First-principles data

We ran PBEsol on NiFeMn (Imm2) (remark: doubtful) and found that its average volume per atom is 10.1 A^3/atom.

When Pb2CO2 (I-4m2) is calculated with MACE-MPA-0+D3(BJ) (machine-learned potential), the average volume per atom is 16.8 A^3/atom.

We ran PBE+D3(BJ) on ReMoS2Se2 (P-6m2) (+0.5% biaxial strain in the (0001) plane) and found that its average volume per atom is 18.1 A^3/atom.

We ran PBE on Ti12BCSi4 (P-62m) (-0.8% biaxial strain in the (0001) plane) and found that its average volume per atom is 14.3 A^3/atom.

We ran PBE on Heusler Co2MnTi (Fm-3m) and found that its average volume per atom is 12.4 A^3/atom.

When SnGe7 (Amm2) (+2% uniaxial strain along [100]) is calculated with GFN1-xTB (tight binding), the average volume per atom is 25.4 A^3/atom.

We ran r2SCAN on RuTiO4 (P-42_1m) (-1% biaxial strain in the (100) plane) and found that its average volume per atom is 10.4 A^3/atom.

When GaNi2As (Pmc2_1) (+1% biaxial strain in the (001) plane) is calculated with MACE-MPA-0 (machine-learned potential), the average volume per atom is 14.0 A^3/atom.